We ran PBEsol+D3(BJ) on a sheet of InGaSSe (+2% uniaxial strain along a shortest lattice vector, other dimensions held) and found that its directional harmonic mean hole mass ⟨1/mh*⟩⁻¹ is 0.280 m_0, its strain-induced change in total energy is 2.445 meV atom⁻¹ and its uniaxial membrane stress (negative in compression) is 1.252 N/m.